the Na2TlNbO4 (100) surface (I-42m) (8.8 Å thick layer) was studied in GGA-PBEsol, where its calculated smallest valence-to-conduction band gap at the same k-point equals 2.532 eV.